DFT results

compound & symmetry & functional & phonon-limited resistivity at 300 K [μΩ cm] \\
\hline
Zr6ZnP2 & P-62m & PBEsol & 60.6 \\
tetragonal Zr4CN3 & I4/mmm & r²SCAN & 15.3 \\